First-principles data

GGA-PBEsol predicts that the (010) surface plane of monoclinic Pd$_5$Te (C2/m) (film thickness 4.0 Å) has a workfunction of 4.7 eV.
HSE06 gives the (001) surface plane of tetragonal In$_2$Ti$_4$C (I4$_1$/amd) (film thickness 12.7 Å) a workfunction of 4.0 eV.
optB86b-vdW predicts that the (101) surface plane of tetragonal YB$_2$C$_2$ (I4/mcm) (film thickness 12.7 Å) has a workfunction of 3.4 eV.
HISS predicts that the (10-10) surface of Mg3VRh4 (R-3m) (3.7 Å film) has a workfunction of 4.0 eV.
r²SCAN+rVV10 gives the (110) surface plane of tetragonal AgPdY$_2$ (P4/mmm) (film thickness 9.9 Å) a workfunction of 3.3 eV.
r²SCAN+D3(BJ)-ATM gives the (100) surface of Nb2TiMoC4 (I-4m2) (4.4 Å film) (remark: doubtful) a workfunction of 3.4 eV.
rVV10 predicts that the (001) surface plane of orthorhombic NiRu$_2$ (Cmcm) (film thickness 10.5 Å) has a workfunction of 5.3 eV.
AM05 gives a nanosheet of Ti$_2$ZrSe$_6$ (remark: doubtful) a workfunction of 5.4 eV.
GGA-PBEsol gives the (311) surface plane of L12 InAg$_3$ (film thickness 7.5 Å) a workfunction of 4.4 eV.
BEEF-vdW predicts that the (101) surface plane of tetragonal Zn$_4$NiZr$_5$ (P4/mmm) (film thickness 9.6 Å) has a workfunction of 4.0 eV.
GGA-PBEsol gives the (10-10) surface of Pt2Pd7 (P-62m) (13.1 Å film) a workfunction of 5.5 eV.
EV93 predicts that the (110) surface plane of tetragonal Zn$_4$Rh$_5$Si (P4/mmm) (film thickness 6.2 Å) has a workfunction of 4.2 eV.
HSE06 predicts that the (100) surface plane of ThCr2Si2-type Ir$_2$GdSi$_2$ (film thickness 6.1 Å) (remark: not the ground state) has a workfunction of 4.4 eV.
GGA-PBEsol predicts that the (110) surface plane of monoclinic Al$_2$CuPt$_2$Ti (P2/m) (film thickness 7.5 Å) has a workfunction of 4.3 eV.
HSE06 gives the (100) surface plane of orthorhombic Ru$_2$LaGeN (Cmcm) (film thickness 5.9 Å) a workfunction of 3.9 eV.
r²SCAN predicts that a sheet of AgP2F12 (P-1) (2 layers) has a workfunction of 9.8 eV.
rev-vdW-DF2 predicts that a (110) slab of InAg$_2$Y (thickness ≈ 10 Å) has a workfunction of 4.1 eV.
r²SCAN predicts that a (10-10) slab of In$_2$PdLa$_3$Mg$_3$ (≈13-Å-thick layer with the outermost In substituted by Ga, indices in the ordered crystal's lattice basis) has a workfunction of 2.8 eV.
vdW-DF3-opt2 predicts that a (100) slab of GaCuPd (~8 Å thick, outermost Cu replaced by Pt) has a workfunction of 5.0 eV.
GGA-PBEsol gives the (110) surface plane of tetragonal AlPrGe (I4$_1$md) (film thickness 4.4 Å) a workfunction of 3.5 eV.
GGA-PBEsol predicts that the (11-20) surface plane of trigonal SnCuAuAg (P3m1) (film thickness 6.3 Å) has a workfunction of 4.4 eV.
WC predicts that the (110) surface of RuPdP (F-43m) (9.8 Å film) has a workfunction of 4.8 eV.
r²SCAN predicts that a (001) slab of AlY (~11 Å thick, outermost Al replaced by In) has a workfunction of 3.6 eV.
HSE06 gives the (11-20) surface of SrYZn2Ga2 (P-3m1) (8.9 Å film) a workfunction of 3.6 eV.
r²SCAN predicts that the (110) surface plane of tetragonal AlGa$_3$Co$_4$ (P4/mmm) (film thickness 10.0 Å) has a workfunction of 4.9 eV.
GGA-PBEsol predicts that a V$_{\mathrm{Hf}}^{0}$ center (site 2 of 2) in a sheet of TiHf$_3$Se$_8$ (calculated in a cell of 36 atoms) has a workfunction of 6.0 eV.
r²SCAN predicts that the (100) surface of LaIrGe2Si (I4mm) (4.4 Å film) has a workfunction of 4.2 eV.
HSE06 predicts that the (0001) surface plane of hexagonal GaZn$_2$Rh (P6$_3$/mmc) (film thickness 7.9 Å) has a workfunction of 4.2 eV.
HSE06 gives the (110) surface plane of tetragonal Zn$_2$AuPt$_3$ (P4/mmm) (film thickness 10.1 Å) a workfunction of 4.9 eV.
GGA-PBEsol gives the (110) surface plane of tetragonal Al$_3$Rh$_2$Ti (P4/mmm) (film thickness 8.3 Å) a workfunction of 4.6 eV.
LDA gives the (111) surface plane of cubic Fe$_3$As (Pm-3m) (film thickness 4.1 Å) a workfunction of 4.9 eV.
r²SCAN gives the (001) surface plane of tetragonal Ag$_2$Pd (I4/mmm) (film thickness 17.8 Å) (remark: doubtful) a workfunction of 4.3 eV.